At the hybrid DFT (HSE06) level, K3SbO in Cm, monoclinic shows a computed band gap of 1.67 eV.
According to DFT (r2SCAN), RbInSe2 in C2/c has a total magnetic moment per atom of 0.00 μB/atom.
At the hybrid DFT (HSE06) level, Ba2Cd3O5 in Immm, orthorhombic shows a computed direct band gap of 2.25 eV and a computed electronic band gap Eg with SOC included of 1.60 eV.
At the the study of adsorption in BEEF-vdW (on RPBE's structures) level, the Nb2AlSiAs2 (001) surface in P-4m2, tetragonal (slab: large) shows a σ_BEEF-vdW(ΔE_ads(H)) of 0.08 eV, a BEEF-vdW uncertainty in the adsorption energy of OH of 0.14 eV and a σ_BEEF-vdW(ΔE_ads(H) − ΔE_ads(OH)) of 0.08 eV.
At the DFT (r2SCAN) level, the (10-12) surface of Co2OsAl3 in P-3m1 shows a surface energy γ of 2.44 J m⁻².
According to r²SCAN+U, the KCr2O4 (001) surface in P21/m, monoclinic has an E_vac − EF of 1.36 eV.
At the DFT (r2SCAN) level, La2LuAlSi2O10 in P-1, triclinic shows a heat of formation of -3.47 eV per atom.
At the DFT (r2SCAN) level, the LiThCu4 (131) surface in Cmmm, orthorhombic shows an E_vac − EF of 3.55 eV.
According to DFT (r2SCAN), Nb6AgBi in P4/nmm, tetragonal has a volume of 19.7 Å^3/atom.
According to DFT (r2SCAN), IrCu2Zn in P4/nmm, tetragonal has a heat of formation of -0.06 eV per atom.
According to DFT (r2SCAN), the MgZn2O3 (11-20) surface in P63mc, hexagonal has a surface energy γ of 1.28 J m⁻².
According to DFT (r2SCAN), RbHf3N4 in R-3m, rhombohedral has a bulk modulus B of 162 GPa.